DFT results

Q: What does r2SCAN+rVV10 give for the etch step (*Ge)2SiCl2 + HCl(g) → (*Ge)SiCl3 + *GeH (HCl breaking the Si-Ge back bond; once the site has reacted with 1 HCl) on Cl-covered Si0.5Ge0.5(100) surface (2×1, 1 Cl on each dimer atom) (at the Si that starts bonded to Cl at 2.05, Cl at 2.07, Ge at 2.40 and Ge at 2.41 Å, whose 2.41 Å bond breaks, 1.22 nm² cell) (remark: includes the strain of a crowded layer; its k-points omit Γ, so the gap may be too wide; one random arrangement of the alloy)?
A: The theoretical E_g of the thin slab before reaction, surface states included is 1.48 eV and the theoretical HOMO–LUMO gap of the thin slab at the transition state, including surface states is 1.36 eV.